| compound | case | functional | remark | electron affinity E(optimized neutral) − E(optimized anion) [eV] |
|---|---|---|---|---|
| gaseous Ni | name: nickel atom | ωB97M-V//ωB97X-D3(BJ) | not checked against measurements | 1.06 |